Calculated properties

Calculations on Zr<sub>3</sub>SnO<sub>8</sub> in #215 with r2SCAN yield a zirconium phonon band centre of 214 cm^-1, a tin phonon band centre of 197 cm^-1 and an oxygen phonon band centre of 452 cm^-1. With r²SCAN+U, we obtain for NiPdGaF<sub>6</sub> in #15 a nickel phonon band centre of 232 cm^-1, a palladium phonon band centre of 104 cm^-1, a gallium phonon band centre of 252 cm^-1 and a fluorine phonon band centre of 312 cm^-1. Calculations on Ag2RuF8 in C2/m with r2SCAN yield a ⟨ω<sub>ph</sub>⟩ of 248 cm^-1, a Debye temperature θ<sub>D</sub> from the average phonon frequency of 476 K, a largest phonon band gap of 167 cm^-1, a zero-point energy (ZPE) of 46.1 meV per atom and a c<sub>V</sub>(298 K) of 0.501 J/(g K). With r2SCAN, we obtain for NiInCr<sub>4</sub>Se<sub>8</sub> in #216 a nickel phonon band centre of 144 cm^-1, an indium phonon band centre of 131 cm^-1, a chromium phonon band centre of 217 cm^-1 and a selenium phonon band centre of 160 cm^-1. With r2SCAN, we obtain for Ga2Al2GeO8 in C2/m a gallium phonon band centre of 238 cm^-1, an aluminum phonon band centre of 481 cm^-1, a germanium phonon band centre of 281 cm^-1 and an oxygen phonon band centre of 510 cm^-1. With r2SCAN, we obtain for GaO in Immm a gallium phonon band centre of 209 cm^-1 and an oxygen phonon band centre of 442 cm^-1. With r2SCAN, we obtain for TmRuSi in Pnma a thulium phonon band centre of 106 cm^-1, a ruthenium phonon band centre of 157 cm^-1 and a silicon phonon band centre of 300 cm^-1. Calculations on matlockite-type CaHCl with r2SCAN yield a calcium phonon band centre of 178 cm^-1, a hydrogen phonon band centre of 944 cm^-1 and a chlorine phonon band centre of 161 cm^-1. With r2SCAN, we obtain for Ti<sub>2</sub>Pd<sub>2</sub>InSb in #122 a titanium phonon band centre of 207 cm^-1, a palladium phonon band centre of 152 cm^-1, an indium phonon band centre of 138 cm^-1 and an antimony phonon band centre of 143 cm^-1. Calculations on PdAu<sub>2</sub>F<sub>8</sub> in #14 with r2SCAN yield a palladium phonon band centre of 160 cm^-1, a gold phonon band centre of 144 cm^-1 and a fluorine phonon band centre of 315 cm^-1. Calculations on NiScF<sub>6</sub> in #148 with r²SCAN+U yield a nickel phonon band centre of 293 cm^-1, a scandium phonon band centre of 291 cm^-1 and a fluorine phonon band centre of 291 cm^-1. Calculations on BaSrVS<sub>4</sub> in #11 with r²SCAN+rVV10 yield a ⟨ω<sub>ph</sub>⟩ of 184 cm^-1, a Debye temperature θ<sub>D</sub> from the average phonon frequency of 354 K, a largest phonon band gap of 74 cm^-1, a zero-point energy (ZPE) of 34.3 meV per atom and a c<sub>V</sub>(298 K) of 0.396 J/(g K).